Simulation summary

Task: estimate the r²SCAN+D3(BJ)+SOC result for a neutral boron vacancy (6-fold site) in IrB3 (P63/mmc) (32 atoms/cell).
Answer: density of states within about 0.4 eV of the Fermi energy 0.337 states/eV per atom

Task: estimate the r²SCAN+rVV10 result for HfMoZr2Se8 (C2/m).
Answer: density of states within about 0.4 eV of the Fermi energy 0.462 states/eV per atom

Task: estimate the HSE06 hybrid DFT result for Sn substituting for Sb (site 1 of 3) in Ba2AgZn3Sb4 (P-4m2) (25% Sn).
Answer: density of states within about 0.4 eV of the Fermi energy 0.187 states/eV per atom

Q: What does r²SCAN+SOC give for bismuth substituting for antimony (4-fold site) in BaPd2Sb2 (P4/nmm) (1 out of 12)?
A: The density of states within about 0.4 eV of the Fermi energy is 0.499 states/eV per atom.

Task: estimate the r2SCAN meta-GGA result for arsenic substituting for phosphorus in Nb2CP (P63/mmc) (with 12.5% arsenic).
Answer: density of states within about 0.4 eV of the Fermi energy 0.328 states/eV per atom

Q: What does DFT (PBEsol) give for a neutral gallium vacancy (4-fold site) in La2Rh4ZnGa3 (P-4m2) (30 atoms/cell)?
A: The density of states within about 0.4 eV of the Fermi energy is 0.505 states/eV per atom.

Task: estimate the r2SCAN meta-GGA result for Zn substituting for Mn in τ-MnAl (P4/mmm) (1 in 16).
Answer: density of states within about 0.4 eV of the Fermi energy 0.511 states/eV per atom, near-E_F spin polarization -32.90 %, total magnetic moment per cell 40.51 μ_B and max. atomic spin moment m_s 3.012 μ_B

Task: estimate the r²SCAN-L result for silicon substituting for carbon in Nb2GaC MAX phase (P63/mmc) (1 out of 8).
Answer: density of states within about 0.4 eV of the Fermi energy 0.459 states/eV per atom